With r2SCAN, we obtain for LaCu2Al (R-3m) a bulk modulus of 77 GPa.
Calculations on Ta3Co8Al (P3m1) with r2SCAN yield a resistivity times mean free path along worst axis of 16.6 ×10⁻¹⁶ Ω m² and a spin polarisation of current of -11 %.
Calculations on CaICl2 (P-1) with r2SCAN+rVV10 yield a theoretical band gap of 1.24 eV.
With r2SCAN+U shifted to the HSE06 gap, we obtain for Na3Ni3AsO8 (P-1) a theoretical onset above band gap of 0.14 eV, an onset of direct absorption at 10 per μm of 2.14 eV and an efficiency of an ideal solar cell 0.5 μm thick by direct absorption of 25.0 %.
With GW (G0W0@r2SCAN), we obtain for lead fluoride sulfate (C2/c) a theoretical least direct gap of 6.29 eV, a quasiparticle weight at valence top of 0.80, a quasiparticle weight at conduction bottom of 0.85, a theoretical band gap with spin-orbit coupling of 5.67 eV and a theoretical least direct gap with spin-orbit coupling of 5.80 eV.
With r2SCAN, we obtain for ScTiAl6 (P-6m2) a volume of 16.3 Å³/atom.
With r2SCAN + spin-orbit coupling, we obtain for high-temperature La2WO6 a valence spin splitting of 0.00 meV, a conduction spin splitting of 0.00 meV and a conduction spin splitting coefficient α of 0.08 eV Å.
Calculations on KSi2O3N (P6322) with r2SCAN yield a distance to the next valence band of 0.09 eV.